Br6 Li2 Ru1 (space group R-3, No. 148) by rev-vdW-DF2 => a-axis lattice constant 6.514 Å, unit-cell edge length c 17.85 Å, D_calc 4.514 g/cm³, nearest-neighbor distance averaged over all atoms 2.540 Å, mean interatomic distance between lithium and its 6 nearest neighbouring atoms 2.675 Å
IrO2 (space group Pa-3), Co substituting for Ir, 1 in 16 by r²SCAN => a-axis lattice constant 4.863 Å, average distance from the dopant site to its 6 nearest neighbors 1.954 Å, volume change per atom -1.091 %
Cu1 Eu4 Ga8 Zn7 (space group I-42m, No. 121) by PBEsol (remark: not the ground state; doubtful: the k-mesh, or the interpolation on it, may be too coarse) => a-axis lattice constant 5.902 Å, unit-cell edge length c 21.14 Å
Pt9 Ti1 V2 (space group P4/mmm, No. 123), Sn substituting for vanadium, 1 in 8 by r²SCAN => a-axis lattice constant 3.919 Å, unit-cell edge length c 11.76 Å, average distance from the dopant site to its 12 nearest neighbors 2.829 Å, volume change per atom 0.823 %
Cd1 Cu2 O4 (space group I4₁/a, No. 88), Hg substituting for Cd, 1 in 4 by r²SCAN => a-axis lattice constant 5.676 Å, unit-cell edge length c 9.357 Å, average distance from the dopant site to its 8 nearest neighbors 2.451 Å, volume change per atom 0.990 %
Br1 Cl2 Ru1 (space group Cc, No. 9) by r2SCAN+D3(BJ) => a-axis lattice constant 7.309 Å, b-axis length 11.07 Å, unit-cell edge length c 5.704 Å
In3Ga2AsSb4 (space group P1), Mg substituting for In (next to 1 As and 3 Sb), 1 in 9 by r²SCAN => a-axis lattice constant 4.407 Å, b-axis length 6.331 Å, unit-cell edge length c 11.74 Å, average distance from the dopant site to its 4 nearest neighbors 2.737 Å, volume change per atom -0.613 %
Cd3ZnTe4 (space group I-42m) by PBEsol => a-axis lattice constant 6.367 Å, unit-cell edge length c 12.71 Å, D_calc 5.883 g/cm³, nearest-neighbor distance averaged over all atoms 2.695 Å, mean interatomic distance between tellurium and its 4 nearest neighbouring atoms 2.757 Å
As4 S3 Si1 Y8 (space group R-3m, No. 166), Sb substituting for As (site 1 of 2), 1 in 8 by r²SCAN => a-axis lattice constant 8.148 Å, unit-cell edge length c 19.90 Å, average distance from the dopant site to its 6 nearest neighbors 2.990 Å, volume change per atom 1.447 %
Ag1 Bi6 Pt1 (space group R-3, No. 148) by r²SCAN => a-axis lattice constant 6.945 Å, unit-cell edge length c 16.84 Å
Ce1 Mg1 Ni4 (space group F-43m, No. 216) by PBEsol => a-axis lattice constant 6.926 Å
Cu2ZnSiS4 (space group Pmn21), As substituting for Si, 1 in 4 by HSE06 => a-axis lattice constant 7.413 Å, b-axis length 6.513 Å, unit-cell edge length c 6.181 Å, average distance from the dopant site to its 4 nearest neighbors 2.339 Å, volume change per atom 1.781 %
Fe6 Ge1 In1 (space group P4/mmm, No. 123) by r²SCAN => a-axis lattice constant 3.768 Å, unit-cell edge length c 7.337 Å, D_calc 8.327 g/cm³, nearest-neighbor distance averaged over all atoms 2.588 Å, mean interatomic distance between indium and its 12 nearest neighbouring atoms 2.687 Å
ZrB2 (space group P-3m1), Mo substituting for Zr, 1 in 18 by r²SCAN => a-axis lattice constant 3.158 Å, unit-cell edge length c 3.538 Å, average distance from the dopant site to its 12 nearest neighbors 2.520 Å, volume change per atom -0.958 %
L12 CrPt₃, Pd substituting for Pt, 1 in 24 by r²SCAN => a-axis lattice constant 3.893 Å, average distance from the dopant site to its 12 nearest neighbors 2.753 Å, volume change per atom -0.049 %
B1 HfC, Ni substituting for Hf, 1 in 16 by r²SCAN => a-axis lattice constant 4.620 Å, average distance from the dopant site to its 6 nearest neighbors 2.301 Å, volume change per atom -1.341 %